| formula | symmetry | system | lab value | theory | remark | result |
|---|---|---|---|---|---|---|
| ScInN2 | R-3m | - | - | GGA-PBE | - | lowest optical phonon at the zone centre (negative if imaginary) 124.2 cm⁻¹; mean electronic relative permittivity 9.228; long-wavelength refractive index (mean over directions) 3.038; birefringence (extraordinary less ordinary index) -0.071 |
| lithium fluoride (LiF) | Fm-3m, No. 225 | ε_[001] = -0.8%, uniaxial | unstrained LiF (Fm-3m): electronic permittivity 1.96, refractive index 1.445 (single crystal, at 193.5 nm) | GGA-PBEsol | - | lowest optical phonon at the zone centre (negative if imaginary) 297.8 cm⁻¹; mean electronic relative permittivity 2.084; long-wavelength refractive index (mean over directions) 1.444; birefringence (extraordinary less ordinary index) -0.002 |
| iron(II) selenide (FeSe) | P4/nmm, No. 129 | ε_[110] = +1.5%, uniaxial | - | optB88-vdW | doubtful | lowest optical phonon at the zone centre (negative if imaginary) 139.7 cm⁻¹ |
| cubic BaSnO3 | Pm-3m | -0.75% uniaxial strain along [110] | - | GGA-PBEsol | - | lowest optical phonon at the zone centre (negative if imaginary) 124.7 cm⁻¹ |